Simulation summary

When the S_O–Na_Zn pair in ZnO (charge 0, spin 1/2, about C3v symmetry, nucleus: S with 3 Zn at 2.28 Å and 1 Na at 2.60 Å, part of the defect and with the most spin) is calculated with r2SCAN on HSE06 geometries (remark: this charge is never the stable one), the ³³S quadrupolar coupling constant C_Q is -15.0 MHz and the net unpaired spin inside the atomic Voronoi polyhedron is 0.386 electrons.
We ran r2SCAN on an O atom (neighbours Ga at 1.93 Å (which has 4 O), Ga at 1.97 Å (4 O), In at 2.34 Å (5 O), In at 2.36 Å (6 O); 3.12 Å from the defect) at an O vacancy holding one H (charge 0; as H on metal; the missing O was bonded to 1 In, 1 Ga and 1 Zn; nearest metals Zn at 1.7 Å, Ga at 2.0 Å, In at 2.6 Å, Ga at 3.1 Å and Ga at 3.3 Å) in a-InGaZnO (In:Ga:Zn = 1:2:1) (remark: a learned potential made the glass; it may ionize in a larger cell; this form is never the stable one in HSE06) and found that its s-projected atomic spin population (PAW sphere) is 0.005 electrons and its p-electron spin moment of the atom within its PAW sphere is 0.037 electrons.
We ran HSE06 on an O vacancy with 2 N in place of 2 O beside it near the interface of amorphous HfO2 on amorphous Al2O3 (0.1 Å into the a-Al2O3 from interface 1) (remark: one site in one model; this method missed its lab check) and found that its Fermi contact coupling of 177Hf at the atom carrying the most spin, charge state -1 is 295.5 MHz.
We ran HSE06 on V_As near the Al2O3/InAs(001) interface (In-terminated InAs) (5.1 Å into the InAs from interface 1, the upper cation-terminated (001) face of InAs against Al2O3, at a site bonded to 4 In, Fermi level at the VBM of InAs, against grey As) (remark: one site in one model; not checked against measurements) and found that its formation energy, charge state +1 is 2.24 eV, its formation energy, charge state 0 is 2.99 eV, its formation energy, charge state -1 is 3.54 eV and its formation energy, charge state -2 is 4.65 eV.
When the gas-phase dissociative ionization e⁻ + Pt(OH)(dmap) → Pt(OH) + dmap⁺ (rearranged) + 2 e⁻ (dmap: 1-dimethylamino-2-propoxo) is calculated with ωB97M-V//ωB97X-D3(BJ) (remark: not checked against measurements), the E_th (thermochemical, 0 K) is 8.36 eV.
We ran HSE06 on O on N's site with added H near the interface of Al2O3 on Al0.25Ga0.75N(0001) (in the Al0.25Ga0.75N, 3.6 Å away from interface 1 with Al2O3, gallium face (0001)) (remark: one site in one model; a metastable level; the passivant doesn't stay bonded at the defect; this method missed its lab check) and found that its +2/+1 trap level above the Al0.25Ga0.75N valence band edge is 3.42 eV and its +1/0 trap level above the Al0.25Ga0.75N valence band edge is 1.12 eV.
When the Ca_Al defect in AlGa7As8 (space group F-43m) (atomically ordered alloy) is calculated with HSE06, the shortest Ca–As separation, defect charge 0 is 2.72 Å, the Ca off-site displacement, q = 0 is 0.53 Å, the shortest Ca–As separation, defect charge -1 is 2.71 Å and the Ca off-site displacement, q = -1 is 0.09 Å.
We ran r2SCAN on HSE06 geometries on the Ge_Al–C_N pair in AlN (charge +1, spin 1/2, about Cs symmetry, nucleus: Al with 3 N at 1.86 to 1.88 Å and 1 C at 2.10 Å, 2.1 Å from the atom with the most spin) (remark: the isotropic part lacks core polarization) and found that its a_iso(²⁷Al) is 14.2 MHz and its b(²⁷Al) = (A_∥ − A_iso)/2 is 14.6 MHz.
We ran r2SCAN+rVV10 on a surface O atom (bonded to Si, and to Ge of the adsorbate; 0.1 Å above the adsorbate-free surface's top heavy atom) beside the adsorbed product of the step O-Ge(OMe)3* + Sb(SiMe3)3 → O-Ge(OMe)2(Sb(SiMe3)2)* + SiMe3(OMe) (earlier: Ge(OMe)4 binds at O-H and loses OMe as MeOH) on silanol-terminated SiO2 (α-cristobalite, (101) face) with 4.9 single ≡Si–OH sites per nm² (adsorbed at a surface density of 0.61 × 10¹⁴ per cm²) (remark: the product may have lower forms) and found that its bonded O–Si distance is 1.61 Å and its bond length between surface O and adsorbate Ge is 1.77 Å.
When an O atom (neighbours Ga at 1.89 Å (which has 4 O), Ga at 1.92 Å (5 O), Ga at 1.94 Å (5 O)) in amorphous Ga-Zn oxide (Ga:Zn = 5:1) (defect-free, quenched sample 7, 1 eV broadening, energy scale calibrated to ZnO's measured peak) is calculated with r2SCAN with half a core hole (remark: not checked against measurements; a learned potential made the glass), the O K-edge absorption cross section at the 1st of 3 peaks is 1.15 Mb, the absolute height of the 2nd of 3 peaks in the oxygen K-edge absorption spectrum is 1.03 Mb and the O K-edge XAS peak height (absolute cross section, 3rd of 3 peaks) is 0.54 Mb.
We ran optB88-vdW//rev-vdW-DF2 on the reaction CH3OH* → CH2OH* + H* on Rh(211) precovered with 5.6 Cl per nm² (1.07 nm² cell) (remark: the same calculation in rev-vdW-DF2 missed its lab check on clean surfaces' barriers; the barrier may be too high, as the path starts above the reactants' lowest state) and found that its transition-state energy relative to the adsorbed reactant is 0.91 eV, its reverse barrier referenced to the products adsorbed separately is 0.61 eV and its TS energy shift, covered minus clean surface, gas-referenced is 0.35 eV.
We ran HSE06 on r2SCAN geometries on P63mc 4H-SiC with 1.56% substitution of C by Mg (7.6×10²⁰ cm⁻³) (periodic array of neutral dopants, hexagonal site beside 4 Si, at the undoped r2SCAN lattice, site symmetry m, no SOC) (remark: not checked against measurements; another form is close in energy, and other methods may prefer it) and found that its calculated mean energy of the lowest minority-channel dopant-induced gap band relative to the valence-band maximum is 1.68 eV, its calculated bottom of the lowest minority-spin impurity band in the gap, above the valence band edge is 1.53 eV, its calculated E_IB,top − E_VBM for the lowest minority-spin in-gap impurity band is 1.72 eV, its occupation of the lowest in-gap minority-spin impurity band is 100 %, its Mg contribution to the lowest impurity band within the band gap, minority-spin channel is 1 % and its contribution of the neighbors of Mg to the lowest minority-spin impurity band in the gap is 31 %.
When the reaction Co(iPr-amd)2* → Co(CH3CH(CH3)NC(CH3)NC(CH3)CH3)(iPr-amd)* + H* on Co/Si-terminated CoSi(100) precovered with 2.6 CH3 per nm² (1.56 nm² cell, iPr-amd: N,N'-diisopropylacetamidinate) is calculated with r2SCAN+rVV10//rev-vdW-DF2 (remark: the same calculation in rev-vdW-DF2 missed its lab check on clean surfaces' barriers; the barrier may be far too high, as the path may not begin at the reactant's lowest pose; the energy of spin polarization is rev-vdW-DF2's; the slab's lower magnetic state isn't used; may be bound too weakly, as this method favours another spin; it binds differently on the clean surface), the TS energy shift, covered minus clean surface, gas-referenced is 1.56 eV.
We ran r2SCAN on an O atom (bonded to 3 In at 2.00 to 2.11 Å) in amorphous In-Zn mixed oxide with a molar In-to-Zn ratio of 2:1 (melt-quench model no. 7, without defects) (remark: such values missed their lab check; a learned potential made the glass) and found that its ¹⁷O quadrupole coupling C_Q (eQV_zz/h) is 4.61 MHz and its asymmetry parameter η of the electric field gradient tensor is 0.70.
When Hf on Zr's site next to interstitial H in monoclinic ZrO2 (space group P21/c) (charge -1, atom: Zr with 1 H at 2.00 Å and 7 O at 2.07 to 2.36 Å, 2.0 Å from the defect) is calculated with r2SCAN ΔSCF (remark: such values missed their lab check, which had only other elements), the Zr 3d core-level shift relative to the perfect crystal is -0.53 eV, the Zr 3d BE shift due to initial-state effects, relative to the perfect lattice is -0.36 eV and the final-state contribution to the Zr 3d core-level shift relative to the perfect crystal is -0.17 eV.
We ran HSE06 on r2SCAN geometries on an O atom (bonded to 3 Ga at 1.87 to 1.89 Å) in amorphous Ga-Zn mixed oxide with a molar Ga-to-Zn ratio of 1:2 (melt-quench model no. 3, without defects) (remark: such values missed their lab check; a learned potential made the glass) and found that its ¹⁷O quadrupole coupling C_Q (eQV_zz/h) is 6.40 MHz.
We ran r2SCAN on the Ru-decorated Σ7(321)/[-111] STGB in fcc-Ir (number of solute atoms per unit GB area = 1.21 nm⁻²) (remark: this method missed its lab check; the solute's site lies off the boundary plane) and found that its strongest-binding-site segregation energy, relative to the most stable site in bulk Ir (negative if bound) is -0.03 eV.
We ran PBE0-D3(BJ)/SMD//B3LYP-D4 on water attack on the SiN_x model cluster Si(OH)3-NHSi(NH2)3 in the aqueous phase with rupture of the Si–N bond (associative mechanism, in pure water, 3 extra water molecules treated explicitly) (remark: this method missed its lab check) and found that its relative Gibbs energy of the pre-reactive complex (25 °C, separated reactants as zero) is -4.0 kJ mol⁻¹, its ΔG at 25 °C from the separated reactants to the first transition state (Si–O bond formation with hydrogen transfer) is 61.9 kJ mol⁻¹, its ΔG(INT1, adduct) at 25 °C relative to separated reactants is 41.4 kJ mol⁻¹, its Gibbs free energy change from the isolated reactants to the second transition state (hydrogen transfer) at 25 °C is 70.8 kJ mol⁻¹, its Gibbs free energy of the second intermediate (adduct) relative to the separated reactants at 25 °C is 21.4 kJ mol⁻¹ and its Gibbs energy ΔG of the Si–N bond-breaking transition state TS3 at 25 °C referenced to infinitely separated reactants is 23.8 kJ mol⁻¹.
When the non-polar Pbcn phase of Hf0.75Zr0.25O2 with 3.12% of the cations replaced by Ca and 1.56% of the O sites vacant for charge compensation (unstressed, disorder represented by a single Hf23Zr8CaO63 quasirandom cell) is calculated with HSE06 on r2SCAN+rVV10 geometries (remark: not checked against measurements), the HOMO offset relative to the polar orthorhombic Pca2_1 phase, with levels aligned at the anions is -0.27 eV and the conduction-band-minimum shift from the polar Pca21 phase's value, anion-aligned is -0.07 eV.
We ran RPBE//rev-vdW-DF2 on the reaction CH2CHCH* → C2H2* + CH2* on Co/Si-terminated CoSi2(110) and found that its transition-state energy relative to the adsorbed reactant is 1.29 eV.
When the In-Sb acid-hydrolysis TS2 of the InSb cluster model In(OH)2(H2O)-SbH2 with H3O⁺ in water (3 further explicit waters, etchant at 1 mol/L, hydrolysis; at this point: In-Sb breaks) is calculated with ωB97M-V/SMD//B3LYP-D4, the Wiberg bond order (WBO) of the indium–antimony bond to the leaving group is 0.15.
We ran HSE06 on the N_i–Ti_Hf pair in monoclinic HfO2 (space group P21/c) (charge 0, spin 1/2, about C1 symmetry, nucleus: O with 1 Ti at 2.04 Å and 2 Hf at 2.04 Å, 2.61 Å from the atom with the most spin) (remark: this charge is never the stable one) and found that its smallest-magnitude principal value of the ¹⁷O hyperfine tensor is -3.45 MHz, its oxygen-17 hyperfine interaction tensor eigenvalue with the middle absolute value is -3.68 MHz, its ¹⁷O HFC principal value A_ii (greatest in magnitude) is -15.3 MHz and its A_iso^core(¹⁷O) is 3.03 MHz.
We ran harmonic transition-state theory on r2SCAN+rVV10//rev-vdW-DF2 on the reaction Ta(CH3)2(NH)Cl2* → Ta(CH3)(NH)Cl2* + CH3* on N-terminated ε-TaN(10-11) (remark: the same calculation in rev-vdW-DF2 missed its lab check on barriers) and found that its log₁₀ of the forward rate constant k_f (s⁻¹) at 200 °C is 5.5, its log₁₀ of the forward rate constant k_f (s⁻¹) at 300 °C is 6.9 and its log₁₀ of the forward rate constant k_f (s⁻¹) at 400 °C is 7.9.
We ran HSE06 on r2SCAN+rVV10 geometries on zinc blende Zn0.67Mg0.33O doped with Sc on 12.5% of cation sites, charge-compensated by cation vacancies on 6.25% of cation sites (unstressed, disorder represented by a single Zn23Mg16Sc6O48 quasirandom cell) (remark: this method missed its lab check) and found that its calculated band gap (counting any defect levels) is 3.3 eV.